formula  space group  case  theory  remark  total magnetic moment per cell [Bohr magnetons]  largest local magnetic moment (spin contribution) [Bohr magnetons]
SnO  Pmn21  N substituting for O, 1 in 16  revPBE+D3  doubtful  0.232  0.055
CuCrS2  R3m  Cl substituting for S (6-fold site), 1 in 14  PBE  doubtful: the moment doesn't fit the electron count, so bands are partly filled on this k-mesh  21.48  2.963
CsAs₄F₁₃  I4̄, #82  substitutional sulfur on the fluorine site (site 2 of 4), 1 out of 26  r2SCAN  -  1  0.311
Na5Cl4Br  R-3m  neutral Cl vacancy (site 1 of 2), 30-atom cell  optB88-vdW  -  1.001  0.017
Cd2AsBr  P3m1  Sb substituting for Cd (4-fold site), 1 in 18  PW91  doubtful: the moment doesn't fit the electron count, so bands are partly filled on this k-mesh  2.002  0.498
ScIn2AlN4  P-42m  Cd substituting for In, 25% Cd  AM05  -  0.968  0.157
InAl₂P₃  P3m1, #156  neutral phosphorus vacancy (next to 3 Al and 1 In), supercell of 24 atoms  PBE  doubtful: the moment doesn't fit the electron count, so bands are partly filled on this k-mesh  0.776  0.041
SnGe₂N₄  Cc, #9  substitutional iron on the germanium site (site 2 of 2), with 25% iron  PBE  -  4  3.129